Computed values

With PBEsol+D3, we obtain for AsSeBr (P6₃mc) a mean electron mass of 0.44 m_e. With r2SCAN, we obtain for the magnesium cadmium zinc telluride Mg₂CdZnTe₄ (I4̄2m) a mean electron mass of 0.16 m_e. With HSE06, we obtain for hexagonal lithium peroxide (P6₃/mmc) (+0.75% strain applied along the [11̄00] axis) a mean electron mass of 0.84 m_e. With PBEsol, we obtain for ullmannite-type BiIrSe (under uniaxial strain of +1.6% in the [111] direction, other dimensions fixed) a mean electron mass of 0.37 m_e. With r2SCAN+D3(BJ), we obtain for C₂₂H₈S₆ (P1̄) (under an applied pressure of 1 GPa) (remark: doubtful: two programs disagree under rVV10) a mean electron mass of 7.94 m_e. With BEEF-vdW, we obtain for Li₆AsSb (P6̄m2) a mean electron mass of 0.29 m_e. Calculations on C₁₆H₁₁BrO (P1) with LDA (remark: doubtful) yield a mean electron mass of 5.64 m_e. Calculations on SnBa₄Ge₃O₁₂ (P1) (biaxial ε∥ = +2%, (001) plane) with PBEsol yield a mean electron mass of 0.52 m_e. Calculations on C₇H₅Br₂NO₂ (P1̄) (-2% strain applied along the [001] axis) with rVV10 (remark: doubtful) yield a mean electron mass of 5.27 m_e. With PBEsol, we obtain for B6As5Sb (Cm) (+2% biaxial strain in the (001) plane) a mean electron mass of 0.29 m_e. Calculations on the potassium calcium hydride K₂CaH₄ (I4/mmm) with PBEsol yield a mean electron mass of 0.92 m_e. With r2SCAN+rVV10, we obtain for C₁₀H₁₀F₆ClN₂P (C2/m) (+3% [100]/[010] shear strain) (remark: doubtful) a mean electron mass of 3.29 m_e.